When the (0001) facet of RuCo2 (No. 164) (6.1-Å-thick slab) is calculated with DFT (PBEsol) (remark: not the ground state), the specific surface energy is 2.70 J/m².

We ran PBE+D3(BJ) on a sheet of TiSSe (P63mc) (3 layers) and found that its nearest-neighbor distance averaged over all atoms is 2.454 Å, its distance between the outermost atomic planes is 14.87 Å and its average interlayer distance d is 5.936 Å.

When Ge2BiSbTe5 (No. 8) is calculated with PET-OMat-S (machine-learned potential), the atomic volume is 33.3 Å³ per atom.

When a 2D sheet of ordered In0.5Ga0.5S (No. 160) (4-layer slab) is calculated with PBE+D3(BJ), the nearest-neighbor distance averaged over all atoms is 2.442 Å, the distance between the outermost atomic planes is 28.61 Å and the average interlayer distance d is 7.891 Å.

When CoNiCuPd (No. 25) is calculated with DFT (PBEsol), the magnetization M is 0.65 μB/atom.

We ran r2SCAN meta-GGA on a neutral Li interstitial defect (Li_i) in ilmenite-type MgMnO3 (40-atom cell, μ_i = μ_i(pure element)) (remark: doubtful: it includes the strain energy of another functional's geometry) and found that its formation enthalpy is -1.23 eV.

When ordered CdSe0.25Te0.75 (No. 6) is calculated with DFT (PBE), the atomic volume is 34.1 Å³ per atom.

When Bi substituting for Ta (BiTa) in TaWSSe3 (No. 156) (on 1 of 4 sublattice sites) is calculated with MACE-MPA-0 (machine-learned potential) (remark: doubtful: it includes the strain energy of another functional's geometry), the substitutional energy is 4.04 eV.

When Br substituting for Se in 2H-WSe2 (P63/mmc) (1 in 16) is calculated with optB88-vdW (remark: doubtful), the total spin magnetic moment of the cell is 0.035 Bohr magnetons and the largest local spin magnetic moment μ_spin is 0.009 Bohr magnetons.

We ran DFT (PBE) on K2MgZnF6 (No. 139) and found that its lattice parameter along the a axis is 5.783 Å and its c is 8.177 Å.

We ran r2SCAN meta-GGA on ordered ZrSe1.5S0.5 (No. 8) and found that its orientationally averaged effective hole mass (harmonic average) is 0.427 m₀.

When the (11-20) facet of Al2CTe (No. 160) (11.0-Å-thick slab) is calculated with DFT (PBEsol), the calculated E_gap is 0.57 eV.

When a 2D sheet of CdI2-type hafnium diselenide (1-layer) is calculated with HSE06@PBE, the valence band maximum below the vacuum level is 6.00 eV.

We ran SevenNet-0 (machine-learned potential) on Al4BP5 (No. 8) and found that its shear modulus (VRH average) is 37.11 GPa, its Young's modulus (Voigt–Reuss–Hill average) is 98.85 GPa, its maximum zone-centre vibrational frequency of the computational cell is 572.6 1/cm, its isotropic Poisson ratio (VRH) is 0.332, its estimated Vickers hardness (empirical correlation) is 5.603 GPa and its polycrystalline longitudinal elastic wave velocity v_l is 7.815 km s⁻¹.

We ran DFT-LDA on MoSeTe (R3m) (remark: doubtful: it includes the strain energy of another functional's geometry) and found that its formation enthalpy is -0.43 eV per atom.

We ran DFT (PBE) on Al5As2PSb2 (No. 5) and found that its As–neighbour distance averaged over the 4 closest atoms is 2.499 Å and its P–neighbour distance averaged over the 4 closest atoms is 2.413 Å.

We ran r²SCAN+rVV10 on a 2D sheet of ZrSe3 (zirconium triselenide) and found that its E_vac − E_CBM is 4.91 eV.

We ran rSCAN on AlIn3Sb2As2 (No. 35) (remark: doubtful: the gap is so narrow that the bands may be inverted) and found that its orientationally averaged effective hole mass (harmonic average) is 0.078 m₀.

When Al substituting for Si (AlSi) (site 3 of 4) in ordered Sn0.2Ge0.4Si0.4 (No. 8) (on 1 of 12 sublattice sites) is calculated with r2SCAN meta-GGA, the calculated ε(lowest unoccupied) − ε(highest occupied) is 0.000 eV.

We ran HSE06 hybrid DFT on ordered Sc0.5In0.5N (No. 8) and found that its calculated E_gap is 2.04 eV.

When BaPbSn2O6 (Fm-3m) is calculated with DFT (PBEsol), the crystallographic density D_x is 8.135 g/cm^3, the nearest-neighbor distance averaged over all atoms is 2.223 Å, the lattice parameter along the a axis is 8.211 Å, the Ba–neighbour distance averaged over the 12 closest atoms is 2.903 Å and the Pb–neighbour distance averaged over the 12 closest atoms is 2.903 Å.

We ran r2SCAN meta-GGA on the (100) surface of Ti2VMoN2 (Imm2) (8.0 Å film) and found that its work function Φ is 3.54 eV.

We ran r2SCAN meta-GGA on NiAs-type ScTe (P63/mmc) (under +1% of biaxial strain in the (0001) plane) and found that its electronic density of states near the Fermi level (within about 0.4 eV) is 0.727 states/eV per atom.

We ran DFT (PBE) on Ta substituting for Zr in Zr2BC (R-3m) (1 in 14) and found that its lattice parameter along the a axis is 3.351 Å, its c is 16.77 Å, its average distance from the dopant site to its 6 nearest neighbors is 2.325 Å and its change in cell volume per atom is -1.420 %.

We ran DFT-LDA on Bi substituting for In in Mo3InSe3 (P63/m) (1 in 4) and found that its lattice parameter along the a axis is 8.484 Å, its c is 4.480 Å, its average distance from the dopant site to its 12 nearest neighbors is 3.297 Å and its change in cell volume per atom is -2.088 %.

We ran DFT (PBE) on the (111) facet of diamond-cubic germanium (No. 227) (H-capped slab of thickness 13.3 Å) and found that its valence band maximum below the vacuum level is 4.47 eV.

We ran PET-OMat-S (machine-learned potential) on Ga2Al2P3As (No. 25) and found that its atomic volume is 21.5 Å³ per atom.

We ran optB88-vdW on YSc3InN5 (No. 44) and found that its m_e* is 0.31 m₀.

We ran optB88-vdW on TaSnSe4 (P2/m) and found that its formation enthalpy is -0.55 eV per atom.

We ran optB88-vdW on N substituting for O in K2TaSbO6 (Fm-3m) (1 in 24) and found that its total spin magnetic moment of the cell is 1 Bohr magnetons and its largest local spin magnetic moment μ_spin is 0.451 Bohr magnetons.

We ran DFT (PBE) on a neutral Sn-on-Mo antisite defect (SnMo) in Ti4Mo2AlSn (No. 166) (32-atom cell, μ_i = μ_i(pure element)) and found that its formation enthalpy is 0.10 eV.

We ran DFT (PBE) on the (001) facet of MgHf2O5 (No. 63) (10.5-Å-thick slab) and found that its valence band maximum below the vacuum level is 5.42 eV.